DFT results

wurtzite beryllia (P63mc, hexagonal), F_O-B_Be associate, charge -2, atom: Be with 2 O at 1.65 to 1.67 Å, 1 F at 1.73 Å and 1 B at 1.90 Å, 1.7 Å from the defect / r²SCAN ΔSCF (remark: such values missed their lab check, which had only other elements; functionals differ on Be's initial-state shifts) / initial-state part of the Be 1s shift (relative to the perfect crystal) -1.53 eV / final-state (screening) part of the Be 1s shift (relative to the perfect crystal) -0.50 eV
amorphous In-Ga-Zn oxide (In:Ga:Zn = 1:4:1), O atom (bonded to 3 Ga; 3.41 Å from the defect) at an O vacancy holding one H (charge -1; as H on metal; the missing O was bonded to 3 Ga; nearest metals Ga at 1.7 Å, Ga at 1.7 Å, Ga at 1.7 Å, Ga at 3.5 Å and Ga at 3.7 Å) / HSE06 on r²SCAN geometries (remark: such values missed their lab check; a learned potential made the glass; metals trap two of the electrons, and in HSE06 such forms are almost never as stable as charge +1) / quadrupole coupling C_Q of ¹⁷O -4.46 MHz
reaction Rh(hfac)(CO)2* → Rh(hfac)(CO)* + CO* on Rh(211) precovered with 5.6 CH3 per nm², 1.78 nm² cell, hfac: hexafluoroacetylacetonate / optB88-vdW//rev-vdW-DF2 (remark: the same calculation in rev-vdW-DF2 missed its lab check on clean surfaces' barriers) / activation barrier from the adsorbed reactant 0.39 eV / energy of the transition state relative to the gas-phase reactant -1.44 eV / energy of the transition state less that on the clean surface, both relative to the gas 2.30 eV
sapphire (aluminum oxide), H_i-Zr_Al associate, charge -2, spin 1, about C3 symmetry, nucleus: Al with 6 O at 1.83 to 2.02 Å, 3.44 Å from the atom with the most spin, mean of 3 alike / HSE06 (remark: the isotropic part lacks core polarization) / isotropic ²⁷Al hyperfine coupling a 5.73 MHz / axial ²⁷Al hyperfine coupling b (A∥ = a + 2b) 0.51 MHz
hexagonal La2O3 (P-3m1), Y on La's site next to Zr on La's site, charge 0, spin 1/2, about Cs symmetry, nucleus: Zr with 5 O at 2.06 to 2.13 Å, part of the defect and with the most spin / PBEsol on HSE06 geometries (remark: this charge is never the stable one; the isotropic part lacks core polarization) / axial ⁹¹Zr hyperfine coupling b (A∥ = a + 2b) -6.48 MHz
hydrogen transfer to the surface (Ti(CH3)Cl3* → Ti(CH2)Cl3* + H*) on Al-terminated Al3Ti(110) with an initial Al adatom density of 17.1 nm⁻², periodic surface cell of 1.4 square nanometres / rev-vdW-DF2 (remark: DFT didn't follow the whole path) / C-H distance in the transition state (breaking bond) 1.66 Å / magnitude of the transition state's imaginary frequency (rigid slab) 1049 cm-1 / net Bader charge on the adsorbate in the transition state -2.33 e
bare Mo(110), band of the C-H stretch of CH3 bonded to N (the higher in wavenumber of 2 such; 2 modes per cell) at the reacting site after the step SiMe3(NMe2) → SiMe3* + NMe2*, 1.1 nm² cell / r²SCAN+rVV10 (remark: the product may have lower forms) / mean length of the stretching bonds 1.101 Å / Cartesian force constant between the bond's two atoms (along the bond) 27.5 eV/Å²
regular O atom near the interface of nitrided SiO2 on the polar faces of 4H-SiC, 0.6 Å into the amorphous SiO2 from interface 2, the C face, (000-1), of 4H-SiC against nitrided SiO2, total charge +1, reaction: H in a bond of the channel → H on the interface's O / r²SCAN + harmonic transition-state theory (remark: one path at one site in one model; only H's modes are counted; no tunnelling; not checked against measurements) / kinetic isotope effect on the forward rate, hydrogen over deuterium (at 125 °C) 2.4 / kinetic isotope effect on the forward rate, hydrogen over deuterium (at 400 °C) 1.8 / kinetic isotope effect on the reverse rate, hydrogen over deuterium (at 125 °C) 3.4 / kinetic isotope effect on the reverse rate, hydrogen over deuterium (at 400 °C) 2.2
decomposition of SiHN(CH3)2* into SiN(CH3)2* and H* over the Mo/Si-terminated (110) facet of MoSi2 in its tetragonal phase / r²SCAN+rVV10//rev-vdW-DF2 (remark: not checked against measurements) / reaction energy (each species adsorbed separately) 0.18 eV
layered hexagonal phase of GaN containing calcium at 25% and niobium at 12.5% of the cation sites, constrained to stay flat, no applied stress, one SQS realization with cell contents Ga30Ca12Nb6N48 / r²SCAN+rVV10 (remark: not checked against measurements) / energy relative to the wurtzite phase 211.7 meV per formula unit
ferroelectric LiTaO3 (R3c), Na on Ta's site / DD-RSH-CAM (remark: this charge state isn't settled) / distance from the Na atom to its nearest neighbour, O (charge +2) 2.14 Å / displacement of the Na atom from the lattice site (charge +2) 0.59 Å / distance from the Na atom to its nearest neighbour, O (charge 0) 2.07 Å / displacement of the Na atom from the lattice site (charge 0) 0.39 Å
alpha-AlF3 (01-12), 6-fold coordinated site, ligand transfer F* + SiBr4 → Br* + SiFBr3, which hands Br to a top Al atom (originally bonded to 6 F), in-plane supercell area: 1.92 nm2 / r²SCAN+rVV10 (remark: not checked against measurements) / adsorption energy before reaction (negative if bound) -0.75 eV / reaction energy (from the separated reactants to the separated products) -0.17 eV / reaction energy (from the separated reactants to the adsorbed products, before desorption) -0.82 eV / desorption energy of the gaseous product 0.65 eV